r2SCAN gives NaCaCu₂H₆ (Fm3̄m) a formation energy of -0.25 eV/atom.

When AlSb (F-43m) is measured, the formation enthalpy is -50.2 kJ/mol (zincblende, 300 K). r²SCAN+rVV10 predicts that AlSb (F-43m) has a formation energy of -0.24 eV/atom.

r²SCANh predicts that CsRb₂Hf₃Ge₃TaO₁₆ (Cm) has a formation energy of -2.75 eV/atom.

PBEsol predicts that Sr₂Y₃N₄ (R3̄m) has a formation energy of -1.40 eV/atom.

r²SCAN+U gives LaCuO₃ (Pnma) a formation energy of -2.23 eV/atom.

r2SCAN gives ordered Mg₀.₅Zn₀.₅Br₂ (I4₁cd) a formation energy of -1.33 eV/atom.

r²SCAN+rVV10 predicts that CsAu (Fm3̄m) has a formation energy of -0.21 eV/atom.

r2SCAN predicts that Sr₂GeI₂ (C2/m) has a formation energy of -1.42 eV/atom.

HSE06+D3 gives Pb₂Bi₂SnTe₂Se₂S₂ (R3̄m) a formation energy of -0.44 eV/atom.

r²SCAN+rVV10 gives Ag₃TaS₄ (I4̄2m) a formation energy of -0.53 eV/atom.

r2SCAN gives GdFeNi₄ (Cmmm) a formation energy of -0.27 eV/atom.

r2SCAN predicts that SrCa₃Al₃Si₅ (P3m1) has a formation energy of -0.42 eV/atom.

r2SCAN gives La3Ga2AlCr2O12 (I-42d) a formation energy of -2.99 eV/atom.

Experimentally, Fe2O3 (R-3c) has a formation enthalpy of -822.2 kJ/mol (trigonal, 293 K). r2SCAN predicts that α-Fe2O3 (R-3c) has a formation energy of -1.69 eV/atom.

r2SCAN gives Ta₁₆B₁₅ (Cmcm) a formation energy of -0.86 eV/atom.

r²SCAN+rVV10 predicts that ordered Mg₀.₂₅Cd₀.₇₅Sb (Pc) has a formation energy of -0.15 eV/atom.

r2SCAN gives K₇Pd₆(Se₂)₃(BF₄)Se₆ (R3m) a formation energy of -1.25 eV/atom.

r2SCAN predicts that Al2BiSb2 (P3m1) has a formation energy of -0.19 eV/atom.

r2SCAN gives Tl₂AgBrCl₂ (Cmmm) a formation energy of -0.92 eV/atom.

r²SCANh predicts that Rb₄Hf₄Ge₃O₁₆ (P4̄) has a formation energy of -2.73 eV/atom.

r2SCAN gives Tl₂Cd₃Te₄ (Ibam) a formation energy of -0.44 eV/atom.

r2SCAN predicts that Mn4Fe3Co8Ge (Pm-3m) has a formation energy of -0.21 eV/atom.

r²SCAN+rVV10 gives K4GeTe4 (P-43n) a formation energy of -0.96 eV/atom.

r2SCAN predicts that Li2CuVSe2S2 (Cmm2) has a formation energy of -0.98 eV/atom.

HSE06 predicts that AlSiCN (P3m1) has a formation energy of -0.86 eV/atom.

r²SCAN+U+rVV10 predicts that V₃(O₂)F₁₃ (P1̄) has a formation energy of -2.53 eV/atom.

HSE06 predicts that Rb₂BiNbO₆ (Fm3̄m) has a formation energy of -1.73 eV/atom.

r²SCAN+rVV10 gives In₂Te₃S₂ (C2/m) a formation energy of -0.42 eV/atom.

HSEsol predicts that ordered Sc₀.₅Al₀.₅N (Pna2₁) has a formation energy of -1.71 eV/atom.

r2SCAN gives ScVB₃ (Cmcm) a formation energy of -0.81 eV/atom.

r²SCAN+rVV10 predicts that CaCd₇Te₁₆ (R3̄) has a formation energy of -0.41 eV/atom.

HSE06 predicts that Sm3CuGeS7 (P63) has a formation energy of -1.66 eV/atom.